First-principles data

1. Mo adatom on Al/Mo-terminated A15 Mo3Al(100), ideal cut, lowest-energy termination: RPBE (remark: the same calculation in r2SCAN missed its lab check on pure metals' adatoms; a lower path may exist; this ideal face wouldn't be stable in equilibrium) E$_{m}$ (slower of two perpendicular surface axes) 2.04 eV, activation energy of diffusion, formation plus migration (along the slower of two perpendicular surface axes, stoichiometric crystal at 300 °C) 2.67 eV, migration energy along the faster of two perpendicular surface directions 2.04 eV, activation energy of diffusion, formation plus migration (along the faster of two perpendicular surface axes, stoichiometric crystal at 300 °C) 2.67 eV
2. Nb$_{2}$N (P$\bar{3}$1m, No. 162), $\mathrm{Sn_{i}}$ diffusion: PBEsol on r²SCAN geometries (remark: not checked against measurements; a lower, disordered structure isn't counted) migration barrier within the (001) plane 0.61 eV, migration energy for three-dimensional diffusion 2.01 eV, solution energy at the highest saddle point, relative to bulk Sn 9.07 eV, true interstitial energy above the ground-state configuration on a host lattice site 0.18 eV, activation energy for migration as a true interstitial, with no stop on a host atom's site 0.42 eV
3. TaC (Fm$\bar{3}$m, No. 225), bismuth diffusing by the vacancy mechanism, on Ta's site, paired with a vacancy of Ta: RPBE on r²SCAN geometries (remark: not checked against measurements; a saddle isn't fully relaxed; activation energies built on it missed their lab check) migration energy for three-dimensional diffusion 4.77 eV, highest saddle-point energy for solute jumps, relative to the most stable solute–vacancy pair 2.59 eV
4. VN (P$\bar{6}$m2, No. 187), $\mathrm{Mo_{i}}$ diffusion: RPBE on r²SCAN geometries (remark: not checked against measurements; a lower path may be missing) migration barrier within the (001) plane 2.31 eV, upper bound on the migration barrier for three-dimensional diffusion 2.87 eV, solution energy at the highest saddle point, relative to bulk Mo 12.34 eV, activation energy for migration as a true interstitial, with no stop on a host atom's site 1.57 eV
5. 3C-SiC, $\mathrm{Mo_{i}}$ diffusion, path: the lowest for long-range travel, charge 0: DFT-HSE06 (remark: not checked against measurements) E$_{m}$ 2.74 eV, migration volume (positive if pressure raises the barrier) 1.1 Å3, biaxial strain sensitivity of the activation energy for migration, (001) plane, tension positive, signed minimum over orientations -32 meV/%, strain derivative of the migration barrier for biaxial strain in the (001) plane (tensile positive), maximum over orientations 0 meV/%, minimum strain derivative of the migration barrier over orientations, uniaxial stress along [110] (tensile strain positive) -85 meV/%, largest (most positive) strain coefficient of the migration energy among orientations, under uniaxial tension along [110] 51 meV/%
6. diffusion of the B interstitial or interstitialcy along the Σ3 (111)[1-10] symmetric tilt grain boundary in diamond-cubic Si, charge +1: DFT-r2SCAN (remark: not checked against measurements; no finite-size charge correction; not relaxed in its magnetic state) [1$\bar{1}$0] migration barrier 0.78 eV, [11$\bar{2}$] migration barrier 0.78 eV, lowest-direction migration energy relative to bulk 0.04 eV
7. PtAl$_{2}$ (Fm$\bar{3}$m, No. 225), nickel diffusing by the vacancy mechanism, on Al's site, paired with a vacancy of Al: PBEsol on r²SCAN geometries (remark: not checked against measurements; activation energies built on it missed their lab check) migration barrier E$_{m}$ (∥ [110]) 1.19 eV, upper bound on the migration barrier for three-dimensional diffusion 1.20 eV, highest saddle-point energy for solute jumps, relative to the most stable solute–vacancy pair 1.19 eV
8. Si adatom on the C11b WSi$_{2}$(110) slab terminated by a plane of Si and W atoms, ideal cut: DFT-PBEsol (remark: the same calculation in r2SCAN missed its lab check on pure metals' adatoms; this ideal face wouldn't be stable in equilibrium) energy barrier to migration parallel to [$\bar{1}$10] 0.59 eV, migration barrier across [$\bar{1}$10] 0.59 eV